[LDA] beryllium- and titanium-codoped wurtzite AlN, with 25% and 25% of cation sites occupied, respectively, stress-free, one quasi-random Al24Be12Ti12N48 cell, single domain (remark: not checked against measurements; linear only in small strains): elastic constant C11 = 325 GPa, elastic constant C12 = 156 GPa, elastic constant C13 = 138 GPa, elastic constant C33 = 195 GPa, elastic constant C44 = 113 GPa
[harmonic transition-state theory on rev-vdW-DF2] RuH₂(ads) → RuH(ads) + H(ads) on the Ru(0001) surface (remark: this method missed its lab check on barriers): log10 of the forward rate constant in s⁻¹ (200 °C) = 11.9, log10 of the forward rate constant in s⁻¹ (300 °C) = 12.1, log10 of the forward rate constant in s⁻¹ (400 °C) = 12.2, log10 of the backward rate constant in s⁻¹ (300 °C, per site at unit coverages) = 11.1
[HSE06 on r2SCAN geometries] 3C-SiC:Al (F-43m, [Al] = 1.8×10²¹ cm⁻³, 3.7% of C sites), periodic array of neutral dopants, at the undoped r2SCAN lattice, no spin-orbit coupling (remark: not checked against measurements; the valence band edge is ill-defined): shift on doping of the lowest level into which the valence band edge splits (majority spin) = -0.263 eV, spectral weight of the lowest level into which the valence band edge splits (majority spin) = 76 %, shift on doping of the second-lowest level into which the valence band edge splits (majority spin) = 1.597 eV, spectral weight of the second-lowest level into which the valence band edge splits (majority spin) = 17 %
[r2SCAN+rVV10] bare W(110), MoCl5 adsorbed on a full inhibitor layer of butyltrihydroxysilane (bound by Si(nBu)(OH)3 → SiC4H11O3* + ½ H2; 5.4 per nm²), 1.48 nm² cell (remark: not checked against measurements; the adsorbed precursor is ionized, so this holds only at about one per cell): molecular adsorption energy (negative if bound) = -1.87 eV
[r²SCAN] H_i defect in amorphous In-Zn oxide, cation ratio In:Zn = 1:3, 153-atom sample no. 6, Fermi level at the conduction band minimum, against ½H2 (remark: a learned potential made the glass; not checked against measurements; the trap may ionise in a larger cell; includes a lasting rearrangement of the glass): formation energy at the most stable site (charge -1, as a hydroxyl beside two trapped electrons) = 1.03 eV
[r2SCAN+rVV10] Pd(111) surface carrying 11.4 adsorbed hydrogen atoms per nm², with no termination before adsorption, 0.79 nm² cell (remark: r2SCAN+rVV10's magnetism here may be an artefact): mean Bader charge before the modification (surface Pd bonded to 2 H of the added atoms) = -0.04 e, mean Bader charge after the modification (surface Pd bonded to 2 H of the added atoms) = 0.05 e, mean length of the intact back bonds to Pd before the modification (surface Pd bonded to 2 H of the added atoms) = 2.754 Å, mean length of the intact back bonds to Pd after the modification (surface Pd bonded to 2 H of the added atoms) = 2.759 Å
[r2SCAN+rVV10//rev-vdW-DF2] breakdown of CH₃N(C)CH₂ already adsorbed on Al/Co-terminated CoAl(110) into CH₃NC* and CH₂* (remark: not checked against measurements; the slab's lower magnetic state isn't used): reaction energy (each species adsorbed separately) = -0.55 eV
[r2SCAN+rVV10] bare Cu(111) surface, inhibitor layer of acetone (bound by acetone → C3H5O* + ½ H2), 1.48 nm² cell (remark: this method missed its lab check on layers' densities and losses): reaction energy per added molecule (from 0 to 0.7 per nm²) = -0.28 eV, reaction energy per added molecule (from 0.7 to 1.3 per nm²) = -0.24 eV, reaction energy per added molecule (from 1.3 to 2 per nm²) = -0.24 eV, reaction energy per added molecule (from 2 to 2.7 per nm²) = -0.20 eV, reaction energy per added molecule (from 2.7 to 3.4 per nm²) = -0.20 eV, reaction energy per added molecule (from 3.4 to 4 per nm²) = -0.07 eV